DFT results

1. zirconium niobium tin germanide Zr₂Nb₂SnGe [Cmcm]: HSE06 DOS near E_F (about ±0.4 eV) 0.447 states/eV per atom, G_H 61.64 GPa, polycrystalline Young's modulus (Hill) 161.8 GPa, frequency of the highest optical mode at Γ in the computed cell 272.9 cm-1, ν_VRH 0.313, longitudinal sound speed in the polycrystalline material 5.375 km s⁻¹
2. Ca-Mg-Sc compound CaMg₆Sc [P-6m2], at the lattice parameters of CaMg₆Y: r2SCAN calculated VBM–CBM gap 0.00 eV
3. TiMoS₃Te [P3m1], at 4 GPa: SCAN+rVV10 volume per atom 18.7 Å³ per atom
4. Al₆As₅Sb [P3m1]: r2SCAN (remark: doubtful: two programs disagree under PBEsol) volume per atom 23.9 Å³ per atom
5. magnesium lead tin sulfide Mg₂PbSnS₄ [P2/m]: PBEsol formation energy from the elements -0.94 eV per atom
6. Ru-Pt-Cu-Al compound Ru₂PtCuAl₄ [C222]: HSE12s calculated VBM–CBM gap 0.00 eV
7. lanthanum yttrium phosphide LaYP₂ [P4/mmm]: PBEsol formation energy from the elements -1.58 eV per atom
8. cadmium zinc sulfide Cd₃Zn₄S₇ [R3m]: r2SCAN (remark: without LO-TO splitting) maximum zone-center phonon frequency (no LO-TO splitting) 342 cm-1
9. Y3TaN4 [Cmmm]: PET-OMAD-S (machine-learned potential) G_H 135.5 GPa, polycrystalline Young's modulus (Hill) 330.9 GPa, ν_VRH 0.221, longitudinal sound speed in the polycrystalline material 6.841 km s⁻¹, polycrystalline transverse sound velocity 4.093 km s⁻¹, θ_D^el 574.6 K
10. GaAlB₂P₄ [Amm2], ε_biax = -1% in the (001) plane: PBEsol energy relative to the unstrained structure 2.189 meV per atom, avg. in-plane stress (+ = tension) -2.232 GPa
11. Ba₂LuPO₆ [Fm-3m], ε_biax = +0.8% in the (001) plane: HSE06 min. optical phonon freq. at Γ (imag. as negative) 134.3 cm-1
12. GeGaSbSe [P3m1]: BEEF-vdW G_H 11.67 GPa, polycrystalline Young's modulus (Hill) 28.04 GPa, C11 70.41 GPa, C12 14.94 GPa, C13 5.24 GPa
13. scandium tin telluride Sc₂SnTe [R3m]: PBEsol (remark: without LO-TO splitting) maximum zone-center phonon frequency (no LO-TO splitting) 221 cm-1
14. CaPN [P21/m]: r2SCAN min. optical phonon freq. at Γ (imag. as negative) 118.4 cm-1
15. Ir-Rh compound IrRh [Pmmn]: MACE-MPA-0 (machine-learned potential) formation energy from the elements -0.02 eV per atom
16. InGaAl₂N₃As [Cm]: HSE06 calculated smallest valence-to-conduction band gap at the same k-point 1.399 eV